Simulation summary

Compound; Symmetry; Case; Theory; Remark; Result
IGZO; P2/m; gallium vacancy next to lithium at the zinc position (V(Ga)–Li(Zn)), ordered alloy; r2SCAN; "the host may rearrange around Li_Zn–v_Ga(-1); Li_Zn–v_Ga(-3) can rearrange into a lower defect; Li_Zn–v_Ga can rearrange into a lower defect"; (-3/-1) thermodynamic transition level above the valence band edge 1.02 eV
barium hexafluoroantimonate; P-1; sulfur at the fluorine position (S(F)), 2i site, fractional coordinates 0.24, 0.4, 0.55, growth regime where this defect forms most readily; r2SCAN+rVV10 with HSE06 band edges; further charges may be stable; formation energy ΔE_f with the Fermi level at the center of the bandgap 1.76 eV